First-principles data

We ran HSE06 on Sc5Ga3N8 (Cmm2) and found that its density is 5.314 g/cm³, its mean distance to the nearest neighbour is 2.169 Å, its lattice constant a is 6.228 Å, its lattice constant b is 8.860 Å and its lattice constant c is 6.184 Å.
When Co2Pd2Mn (I4mm) is calculated with PBEsol, the density is 10.09 g/cm³, the mean distance to the nearest neighbour is 2.504 Å, the lattice constant a is 2.703 Å, the lattice constant c is 17.37 Å and the mean distance from the Mn site to its 12 nearest neighbours is 2.620 Å.
When rhombohedral GaAl<sub>2</sub>B<sub>2</sub>Sb<sub>5</sub> (R3m) (R3m-ordered, unlike-pair fraction 30%) is calculated with r2SCAN, the density is 5.051 g/cm³, the mean distance to the nearest neighbour is 2.453 Å, the lattice constant a is 4.104 Å and the lattice constant c is 102.0 Å.
When monoclinic HfTiZr<sub>2</sub>Te<sub>8</sub> (C2) is calculated with r2SCAN+D3(BJ), the density is 6.633 g/cm³, the mean distance to the nearest neighbour is 2.832 Å, the lattice constant a is 13.37 Å, the lattice constant b is 7.869 Å, the lattice constant c is 6.801 Å and the β of the conventional cell is 90.04 °.
We ran PBEsol on tetragonal YCuSi (P4/nmm) and found that its density is 5.599 g/cm³, its mean distance to the nearest neighbour is 2.620 Å, its lattice constant a is 4.044 Å, its lattice constant c is 6.547 Å and its mean distance from the Y site to its 9 nearest neighbours is 2.931 Å.
When Fe6Co2MnNi (I4mm) (I4mm order with 57% unlike pairs) is calculated with PBEsol, the density is 8.599 g/cm³, the mean distance to the nearest neighbour is 2.413 Å, the lattice constant a is 3.916 Å and the lattice constant c is 28.54 Å.
When tetragonal ScCo<sub>2</sub>Sn (P4/mmm) (P4/mmm-ordered, unlike-pair fraction 67%) is calculated with PBEsol, the density is 8.099 g/cm³ and the mean distance to the nearest neighbour is 2.659 Å.
We ran r2SCAN on monoclinic V<sub>2</sub>Nb<sub>2</sub>O<sub>7</sub> (C2/m) and found that its density is 4.417 g/cm³, its mean distance to the nearest neighbour is 1.918 Å, its lattice constant a is 6.525 Å, its lattice constant b is 8.841 Å, its lattice constant c is 5.279 Å and its β of the conventional cell is 99.30 °.